First-principles data

| Formula | Symmetry | System | Functional | Remark | Isotropic ¹¹⁹Sn hyperfine coupling constant A_iso [MHz] | Anisotropic part (A∥ − a)/2 of the ¹¹⁹Sn hyperfine interaction [MHz] |
|---|---|---|---|---|---|---|
| α-quartz SiO2 | - | Sn substituting for Si adjacent to Al substituting for Si, charge +1, spin 1, about C1 symmetry, nucleus: Sn with 4 O at 1.87 to 2.05 Å, part of the defect, 2.05 Å from the atom with the most spin | r2SCAN on HSE06 geometries | HSE06, which gave the structure, may spread the hole too far; the isotropic part lacks core polarization | 95.7 | 4.35 |
| rutile SnO2 | - | Tc substituting for Sn, charge 0, spin 3/2, about D2h symmetry, nucleus: Sn with 6 O at 2.06 to 2.07 Å, 3.71 Å from the atom with the most spin, mean of 4 alike, the lower in isotropic coupling's size of 2 such | PBEsol on HSE06 geometries | the isotropic part lacks core polarization | -52.8 | -1.78 |
| beta-Ga2O3 | C2/m | Sn on Ga's site next to a vacancy of Ga, charge -1, spin 1/2, on the Ga site with 4 O at a mean 1.84 Å and the Ga site with 4 O at a mean 1.84 Å, about Cs symmetry, nucleus: Sn with 6 O at 2.02 to 2.06 Å, part of the defect, 3.71 Å from the atom with the most spin | DFT-HSE06 | this charge is never the stable one; the isotropic part lacks core polarization | 3.30 | -0.58 |
| cubic diamond (C) | - | Sn substitutional adjacent to a B substitutional, charge 0, spin 1/2, about C3v symmetry, nucleus: Sn with 6 C at 1.89 to 2.56 Å and 1 B at 1.94 Å, part of the defect, 1.94 Å from the atom with the most spin | r2SCAN on HSE06 geometries | the isotropic part lacks core polarization | -1258 | -417 |
| monoclinic HfO2 | P2_1/c, no. 14 | Zr substituting for Hf adjacent to Sn substituting for Hf, charge -1, spin 1/2, about C1 symmetry, nucleus: Sn with 6 O at 2.07 to 2.36 Å, part of the defect and with the most spin | r2SCAN on HSE06 geometries | this charge is never the stable one; the isotropic part lacks core polarization | -26631 | -65.1 |